{"formula": "BiSb3O6", "sg": "Pnma, orthorhombic", "xc": "r2SCAN", "density [g/cm³]": 6.20, "energy above competing phases [meV/atom]": 17, "cohesive energy [eV/atom]": 4.07}
{"formula": "SiC", "sg": "P63, hexagonal", "xc": "r2SCAN", "bulk modulus [GPa]": 213, "experiment": "SiC (phase not stated): bulk modulus = 210 GPa (polycrystal, 298 K)"}
{"formula": "SrCa2Sn2O7", "sg": "Cmc21", "xc": "HSE06", "computed least direct gap [eV]": 4.36}
{"formula": "Al6Hg3Ge2SiAs12", "sg": "I222, orthorhombic", "xc": "r²SCAN+rVV10", "energy of formation [eV per atom]": -0.30}